Simulation summary

Within r2SCAN, a nanosheet of ordered MoS0.5Se1.5 (remark: doubtful) is found to have an ionization potential of 5.85 eV.
Within HSE06, a nanosheet of PbSiAs2 (remark: doubtful) is found to have an ionization potential of 4.10 eV.
A nanosheet of ordered In0.5Ga0.5Se was studied in PBE+D3 (remark: doubtful), where its ionization potential equals 6.01 eV.
A nanosheet of Bi2Sb4Se6Te3 was studied in LDA, where its ionization potential equals 5.79 eV.